When Ga1 P2 Sc6 Se3 (C2/m) is calculated with DFT (r2SCAN), the electric field gradient Vzz at Ga is 6.18 ×10²¹ V/m², the quadrupole asymmetry parameter for gallium is 0.35, the Ga NQCC (absolute value) is 25.6 MHz, the highest pure quadrupole resonance frequency of gallium is 13.0 MHz, the electric field gradient Vzz at P is 0.20 ×10²¹ V/m² and the quadrupole asymmetry parameter for phosphorus is 0.61.

When CaMg14ZnO16 (P4/mmm) is calculated with DFT (r2SCAN), the electric field gradient Vzz at Ca is -3.98 ×10²¹ V/m², the quadrupole asymmetry parameter for calcium is 0.00, the Ca NQCC (absolute value) is 3.93 MHz, the highest pure quadrupole resonance frequency of calcium is 0.841 MHz, the electric field gradient Vzz at Zn is 0.80 ×10²¹ V/m² and the quadrupole asymmetry parameter for zinc is 0.00.

We ran DFT (r2SCAN) on K3LiPb2Sn2 (Cmcm) and found that its electric field gradient Vzz at Li is -0.138 ×10²¹ V/m², its quadrupole asymmetry parameter for lithium is 0.19, its Li NQCC (absolute value) is 0.134 MHz, its highest pure quadrupole resonance frequency of lithium is 0.067 MHz, its electric field gradient Vzz at Pb is -10.7 ×10²¹ V/m² and its quadrupole asymmetry parameter for lead is 0.89.

We ran r2SCAN+rVV10 on S7 Sb2 Ta2 (Imm2) and found that its electric field gradient Vzz at Sb is -21.3 ×10²¹ V/m², its quadrupole asymmetry parameter for antimony is 0.45, its Sb NQCC (absolute value) is 279 MHz and its highest pure quadrupole resonance frequency of antimony is 80.8 MHz.

When B4 Ga1 Sc3 (Pmmm) is calculated with DFT (r2SCAN), the electric field gradient Vzz at Ga is -2.13 ×10²¹ V/m², the quadrupole asymmetry parameter for gallium is 0.35, the Ga NQCC (absolute value) is 8.80 MHz and the highest pure quadrupole resonance frequency of gallium is 4.49 MHz.

When Ga2 Mg3 Zn5 (C2/c) is calculated with DFT (r2SCAN), the electric field gradient Vzz at Ga is -7.21 ×10²¹ V/m², the quadrupole asymmetry parameter for gallium is 0.12, the Ga NQCC (absolute value) is 29.8 MHz and the highest pure quadrupole resonance frequency of gallium is 14.9 MHz.

When La2ScInO (P4/mmm) is calculated with DFT (r2SCAN), the electric field gradient Vzz at O is -0.54 ×10²¹ V/m², the quadrupole asymmetry parameter for oxygen is 0.00, the O NQCC (absolute value) is 0.337 MHz and the highest pure quadrupole resonance frequency of oxygen is 0.101 MHz.

When Ca2AuSi (P21/m) is calculated with DFT (r2SCAN), the electric field gradient Vzz at Si is 1.56 ×10²¹ V/m² and the quadrupole asymmetry parameter for silicon is 0.60.

When Ba1 Fe1 Ir1 P2 (I-4m2) is calculated with DFT (r2SCAN), the electric field gradient Vzz at Ba is -9.39 ×10²¹ V/m², the quadrupole asymmetry parameter for barium is 0.10, the Ba NQCC (absolute value) is 53.6 MHz, the highest pure quadrupole resonance frequency of barium is 26.8 MHz, the electric field gradient Vzz at Fe is 3.06 ×10²¹ V/m² and the quadrupole asymmetry parameter for iron is 0.43.

When IrPSe (Pca21) is calculated with DFT (r2SCAN), the electric field gradient Vzz at P is 10.3 ×10²¹ V/m², the quadrupole asymmetry parameter for phosphorus is 0.03, the electric field gradient Vzz at Se is 13.4 ×10²¹ V/m² and the quadrupole asymmetry parameter for selenium is 0.08.

We ran DFT (r2SCAN) on AgBiCr4O14 (I4) and found that its electric field gradient Vzz at Cr is 2.92 ×10²¹ V/m², its quadrupole asymmetry parameter for chromium is 0.28, its Cr NQCC (absolute value) is 10.6 MHz and its highest pure quadrupole resonance frequency of chromium is 5.37 MHz.

When Ba2 Ge3 Zn1 (P6_3/mmc) is calculated with DFT (r2SCAN), the electric field gradient Vzz at Ba is -1.37 ×10²¹ V/m², the quadrupole asymmetry parameter for barium is 0.00, the Ba NQCC (absolute value) is 7.83 MHz, the highest pure quadrupole resonance frequency of barium is 3.92 MHz, the electric field gradient Vzz at Zn is 10.9 ×10²¹ V/m² and the quadrupole asymmetry parameter for zinc is 0.00.

We ran DFT (r2SCAN) on Nb1 Ru3 (I4/mmm) and found that its electric field gradient Vzz at Nb is -1.51 ×10²¹ V/m², its quadrupole asymmetry parameter for niobium is 0.00, its Nb NQCC (absolute value) is 11.7 MHz and its highest pure quadrupole resonance frequency of niobium is 1.95 MHz.

We ran r2SCAN+rVV10 on Ba2 P1 (Pnnm) and found that its electric field gradient Vzz at Ba is -17.1 ×10²¹ V/m², its quadrupole asymmetry parameter for barium is 0.90, its Ba NQCC (absolute value) is 97.8 MHz, its highest pure quadrupole resonance frequency of barium is 55.1 MHz, its electric field gradient Vzz at P is -1.46 ×10²¹ V/m² and its quadrupole asymmetry parameter for phosphorus is 0.46.

We ran r2SCAN+U on BiFe2SnO6 (P1) and found that its electric field gradient Vzz at Bi is 7.48 ×10²¹ V/m², its quadrupole asymmetry parameter for bismuth is 0.81, its Bi NQCC (absolute value) is 76.3 MHz, its highest pure quadrupole resonance frequency of bismuth is 12.0 MHz, its electric field gradient Vzz at Sn is 3.45 ×10²¹ V/m² and its quadrupole asymmetry parameter for tin is 0.15.

We ran r2SCAN+U+rVV10 on F4 Fe1 H12 N3 O6 P2 (P2_1/m) and found that its electric field gradient Vzz at Fe is -1.67 ×10²¹ V/m² and its quadrupole asymmetry parameter for iron is 0.05.

When LiAgRuBr6 (P-31c) is calculated with r2SCAN+rVV10, the electric field gradient Vzz at Li is 0.00 ×10²¹ V/m², the electric field gradient Vzz at Ag is -1.30 ×10²¹ V/m², the quadrupole asymmetry parameter for silver is 0.00, the electric field gradient Vzz at Ru is 8.96 ×10²¹ V/m², the quadrupole asymmetry parameter for ruthenium is 0.00 and the Ru NQCC (absolute value) is 99.6 MHz.

When C2H12CuN8O8 (C2/c) is calculated with r2SCAN+rVV10, the electric field gradient Vzz at Cu is -6.70 ×10²¹ V/m², the quadrupole asymmetry parameter for copper is 0.01, the Cu NQCC (absolute value) is 35.6 MHz, the highest pure quadrupole resonance frequency of copper is 17.8 MHz, the electric field gradient Vzz at C is -4.20 ×10²¹ V/m² and the quadrupole asymmetry parameter for carbon is 0.55.

When Hf1 N2 Zn1 (I4_1/amd) is calculated with DFT (r2SCAN), the electric field gradient Vzz at Zn is 8.04 ×10²¹ V/m², the quadrupole asymmetry parameter for zinc is 0.00, the Zn NQCC (absolute value) is 23.7 MHz, the highest pure quadrupole resonance frequency of zinc is 7.12 MHz, the electric field gradient Vzz at Hf is 2.69 ×10²¹ V/m² and the quadrupole asymmetry parameter for hafnium is 0.00.

When I1 O5 Rb11 (C2/m) is calculated with r2SCAN+rVV10, the electric field gradient Vzz at I is 11.3 ×10²¹ V/m², the quadrupole asymmetry parameter for iodine is 0.64, the I NQCC (absolute value) is 188 MHz and the highest pure quadrupole resonance frequency of iodine is 53.0 MHz.

When Ge1 Ni12 Sb3 (P4/mmm) is calculated with DFT (r2SCAN), the electric field gradient Vzz at Ge is -1.18 ×10²¹ V/m², the quadrupole asymmetry parameter for germanium is 0.00, the Ge NQCC (absolute value) is 5.59 MHz and the highest pure quadrupole resonance frequency of germanium is 0.931 MHz.

When Ni2 S4 Sr1 (P2_1/m) is calculated with DFT (r2SCAN), the electric field gradient Vzz at Sr is -2.63 ×10²¹ V/m², the quadrupole asymmetry parameter for strontium is 0.11, the Sr NQCC (absolute value) is 19.4 MHz and the highest pure quadrupole resonance frequency of strontium is 3.23 MHz.

We ran r2SCAN+U on Br6 Cs2 Pu1 (Fm-3m) and found that its electric field gradient Vzz at Cs is 0.48 ×10²¹ V/m², its quadrupole asymmetry parameter for cesium is 0.00, its Cs NQCC (absolute value) is 0.040 MHz, its highest pure quadrupole resonance frequency of cesium is 0.009 MHz, its electric field gradient Vzz at Br is 9.52 ×10²¹ V/m² and its quadrupole asymmetry parameter for bromine is 0.13.

We ran r2SCAN+rVV10 on Ag1 Al1 Br1 Cl3 (P1) and found that its electric field gradient Vzz at Ag is -2.18 ×10²¹ V/m², its quadrupole asymmetry parameter for silver is 0.35, its electric field gradient Vzz at Al is 0.47 ×10²¹ V/m², its quadrupole asymmetry parameter for aluminum is 0.71, its Al NQCC (absolute value) is 1.65 MHz and its highest pure quadrupole resonance frequency of aluminum is 0.459 MHz.

When Cr1 Cu1 F6 K1 (Pnma) is calculated with r2SCAN+U, the electric field gradient Vzz at K is 1.05 ×10²¹ V/m², the quadrupole asymmetry parameter for potassium is 0.59, the K NQCC (absolute value) is 1.53 MHz, the highest pure quadrupole resonance frequency of potassium is 0.806 MHz, the electric field gradient Vzz at Cu is 25.9 ×10²¹ V/m² and the quadrupole asymmetry parameter for copper is 0.33.

When La6TeO12 (R-3) is calculated with DFT (r2SCAN), the electric field gradient Vzz at La is -19.3 ×10²¹ V/m², the quadrupole asymmetry parameter for lanthanum is 0.53, the La NQCC (absolute value) is 96.3 MHz, the highest pure quadrupole resonance frequency of lanthanum is 20.0 MHz, the electric field gradient Vzz at Te is 2.95 ×10²¹ V/m² and the quadrupole asymmetry parameter for tellurium is 0.00.

We ran DFT (r2SCAN) on Cd1 F11 Na1 Zr2 (C2/m) and found that its electric field gradient Vzz at Zr is 8.54 ×10²¹ V/m², its quadrupole asymmetry parameter for zirconium is 0.53, its Zr NQCC (absolute value) is 36.4 MHz and its highest pure quadrupole resonance frequency of zirconium is 10.4 MHz.

We ran DFT (r2SCAN) on CaLa2Rh4Sn3 (P-4m2) and found that its electric field gradient Vzz at Ca is 3.01 ×10²¹ V/m², its quadrupole asymmetry parameter for calcium is 0.00, its Ca NQCC (absolute value) is 2.97 MHz, its highest pure quadrupole resonance frequency of calcium is 0.637 MHz, its electric field gradient Vzz at La is -5.89 ×10²¹ V/m² and its quadrupole asymmetry parameter for lanthanum is 0.70.

When Ba4 Bi2 S1 (I4/mmm) is calculated with r2SCAN+rVV10, the electric field gradient Vzz at Bi is -32.2 ×10²¹ V/m², the quadrupole asymmetry parameter for bismuth is 0.00, the Bi NQCC (absolute value) is 328 MHz, the highest pure quadrupole resonance frequency of bismuth is 54.7 MHz, the electric field gradient Vzz at S is 4.98 ×10²¹ V/m² and the quadrupole asymmetry parameter for sulfur is 0.00.

When MnInF5 (C2/c) is calculated with r2SCAN+U, the electric field gradient Vzz at Mn is -5.66 ×10²¹ V/m², the quadrupole asymmetry parameter for manganese is 0.29, the Mn NQCC (absolute value) is 45.2 MHz, the highest pure quadrupole resonance frequency of manganese is 13.3 MHz, the electric field gradient Vzz at In is 9.55 ×10²¹ V/m² and the quadrupole asymmetry parameter for indium is 0.34.

When Au1 In1 Sr1 Zn2 (I4mm) is calculated with DFT (r2SCAN), the electric field gradient Vzz at Sr is 2.55 ×10²¹ V/m², the quadrupole asymmetry parameter for strontium is 0.00, the Sr NQCC (absolute value) is 18.8 MHz, the highest pure quadrupole resonance frequency of strontium is 3.14 MHz, the electric field gradient Vzz at Zn is 0.98 ×10²¹ V/m² and the quadrupole asymmetry parameter for zinc is 0.86.

When CsN2F (C2/m) is calculated with r2SCAN+rVV10, the electric field gradient Vzz at F is 0.96 ×10²¹ V/m² and the quadrupole asymmetry parameter for fluorine is 0.27.